Calculated properties

TiRu4Ge3 [I4/mmm]
functional: optB88-vdW
DOS within ~0.2 eV of EF: 0.148 states/eV per atom

Ti3NbAl12 [No. 229]
functional: WC
remark: doubtful: it includes the strain energy of another functional's geometry
formation enthalpy: -0.3 eV atom⁻¹

RuAu3Al4 [P4/mmm], on the lattice of RuPt3Al4
functional: HSE06
theoretical band-gap energy: 0.0 eV

BaTiSb2 [No. 63]
functional: HSE12
theoretical band-gap energy: 0.0 eV

Lu4NO3 [No. 221], with the lattice vectors of Sc4NO3
functional: SevenNet-l3i5 (machine-learned potential)
polycrystalline longitudinal elastic wave velocity vl: 5.977 km/s
aggregate shear-wave velocity VS: 2.733 km/s
θD from the mean sound velocity: 409.2 K

InAl5As3P3 [P3m1], at 3 GPa
functional: HSE06
V/N: 22 Å³ per atom

Cu3Ag [No. 139], with the lattice vectors of Cu3In
functional: HSE06
theoretical band-gap energy: 0.0 eV

TaGa2O4 [No. 74], with the lattice vectors of VGa2O4
functional: PBEsol
DOS within ~0.4 eV of EF: 0.453 states/eV per atom

Pt2CuAl4 [No. 166]
functional: LAK
remark: doubtful: it includes the strain energy of another functional's geometry
formation enthalpy: -0.8 eV atom⁻¹

SrMgS2O8 [R-3]
functional: SevenNet-l3i5 (machine-learned potential)
B0: 52 GPa

CsTlIn2ICl3 [No. 1], P1 ordered phase, 45% dissimilar pairs
functional: HISS
remark: doubtful: it includes the strain energy of another functional's geometry
ΔE relative to the Pm configuration: -21.91 meV/atom

Hf4ZrS5Se5 [No. 156]
functional: SevenNet-0+D3(BJ) (machine-learned potential)
B0: 42 GPa

Zr2TiCo2Si3 [No. 36]
functional: r2SCAN
V/N: 15 Å³ per atom

Fe2CdSi [No. 123]
functional: LDA (VWN)
magnetic moment: 0.5 μ_B/atom

Ag3Sn2Sb [No. 123]
functional: r2SCAN
index of refraction n for 193 nm light: 0.735
193 nm extinction coefficient: 1.952

CdSiN2 [No. 187]
functional: r2SCAN+D3(BJ)
V/N: 14 Å³ per atom

PtNiAl2 [No. 123]
functional: HSE03
theoretical band-gap energy: 0.0 eV

scheelite-type BaWO4 [I41/a], -2.4% uniaxial strain along [001]
functional: HSE06
mean lateral strain ε_lat: 0.700 %

C10H6As4O4 [No. 69], +2.4% biaxial strain in (001), no Poisson relaxation
functional: HSE06+D3(BJ)
DOS within ~0.4 eV of EF: 0.032 states/eV per atom

C14H22CuN4 [No. 2], under 1 GPa pressure
functional: HSE06+D3(BJ)
remark: doubtful: the cell isn't fully relaxed; without LO-TO splitting
top zone-centre optical mode: 3598 cm⁻¹

Sc3ZnS [No. 63]
functional: HSE06
theoretical band-gap energy: 0.0 eV

TiMo2Se2Te4 [No. 156]
functional: PET-OMAD-S (machine-learned potential)
remark: doubtful: it includes the strain energy of another functional's geometry
formation enthalpy: -0.5 eV atom⁻¹

Pt7Pd [No. 225], under 6 GPa pressure
functional: PET-OMat-S (machine-learned potential)
V/N: 15 Å³ per atom

Co2LiSi [No. 225]
functional: HSE06
formation enthalpy: -0.2 eV atom⁻¹